With r²SCAN, we obtain for MgTi2O5 [P21] (remark: signs depend on the cell's orientation) a piezoelectric modulus e34 of -0.03 C m⁻² and a piezoelectric modulus e36 of 0.09 C m⁻².
With r²SCAN, we obtain for CuF3 [R-3c] (at 300 K) a median free path ℓ of the phonons that carry heat of 29 nm, a median velocity of the phonons responsible for heat conduction of 3.2 km/s and a κ-weighted median phonon relaxation time of 7.9 ps.
Calculations on holes in Y2ScAlO6 [P21/c] with HSE06 with spin–orbit coupling yield a thermopower S with 1e+18 carriers/cm³ at 300 K of 576 μV K⁻¹, a thermopower S with 1e+19 carriers/cm³ at 300 K of 379 μV K⁻¹, a thermopower S with 1e+20 carriers/cm³ at 300 K of 199 μV K⁻¹ and a thermopower S with 1e+21 carriers/cm³ at 300 K of 97 μV K⁻¹.
Calculations on CaAl2S4 [#70] (T = 600 K) with r²SCAN yield a median free path ℓ of the phonons that carry heat of 10 nm, a median velocity of the phonons responsible for heat conduction of 3.2 km/s and a κ-weighted median phonon relaxation time of 2.9 ps.